Simulation summary

* low-density a-InGaZnO4 (ρ = 5.53 g/cm³), O atom (bonded to 1 In and 2 Ga at 1.86 to 2.16 Å), quenched structure 8, no defects: LAK on r²SCAN geometries (remark: such values missed their lab check; a learned potential made the glass) oxygen-17 quadrupolar coupling C_Q 4.09 MHz